We ran G0W0 with spin-orbit coupling on Bi7ScSb8O32 (C2) and found that its theoretical energy gap is 4.53 eV.
We ran r2SCAN+rVV10 on Ba2YInSe5 (Cmc21) and found that its elongation of the equilibrium morphology is 1.04.
We ran r²SCAN on Li3Zn2Ga9 (Immm) and found that its incompressibility is 57 GPa.
When Gd2MnAl4Si2 (I4/mmm) is calculated with r²SCAN, the mass per unit volume is 5.25 g/cm³, the E_hull (compound itself excluded from the hull) is 53 meV per atom, the cohesive energy of the solid is 4.36 eV atom⁻¹ and the density of states at the Fermi level is 0.40 per eV per atom.
We ran r²SCAN on FeIr4 (I4/m) and found that its mass per unit volume is 19.77 g/cm³, its E_hull (compound itself excluded from the hull) is 16 meV per atom, its cohesive energy of the solid is 6.68 eV atom⁻¹ and its density of states at the Fermi level is 0.64 per eV per atom.
When β-NaFeO2-type LiInSe2 is calculated with r2SCAN+rVV10, the modulus of elasticity in shear is 14 GPa and the E-modulus is 38 GPa.
When Mg16PS15 (Fmm2) is calculated with r2SCANh, the mean atomic volume is 22.8 A^3/atom.
We ran r²SCAN on YP5 (P2_1/m) and found that its theoretical smallest direct gap is 0.97 eV.